Task: estimate the GGA-PBEsol result for the band of the Si-Cl stretch of Cl bonded to Si (mixed with the motion of the slab's own bonds; one mode per cell) at the reacting site after the step SiHCl3(g) → SiHCl2* + Cl* (at two bonded surface atoms (bare Si and bare Si)) on Si(110) with adsorbed H covering the rest of the surface (1.3 nm² supercell) (remark: not checked against measurements; the product may have lower forms; rough, from few k-points).
Answer: IR intensity per cell summed over both in-plane directions 80 km/mol

Q: What does GGA-PBEsol give for the band of the bend of OH bonded to Ru and Si (one mode per cell) at the reacting site after the step O-H* + RuCp2 → O-Ru(C5H5)* + CpH on α-cristobalite SiO₂(101) with a single-silanol density of 4.9 nm⁻² (1.6 nm² supercell) (remark: not checked against measurements; the product may have lower forms; rough, from few k-points)?
A: The IR intensity per cell summed over both in-plane directions is 380 km/mol.